Calculated properties

crystal & symmetry & case & method & remark & energy per atom referenced to the CsCl-type structure [meV/atom] \\
\hline
EuHg & #221 & starting from the orthorhombic Pnma phase & HSE06 & doubtful: it includes the strain energy of another functional's geometry & 5.63 \\
MnCo & #166 & - & WC & not the ground state; doubtful: it includes the strain energy of another functional's geometry & 73.49 \\
PdCu & #166 & - & mBEEF & doubtful: it includes the strain energy of another functional's geometry & 26.53 \\
VNi & #141 & - & MEAM (force field) & - & 43.56 \\